Simulation summary

crystal	symmetry	system	functional	migration barrier [eV]
diamond cubic Si	Fd-3m	In migration by the interstitial mechanism, path: the lowest for long-range travel, charge +1	DFT (r2SCAN)	0.98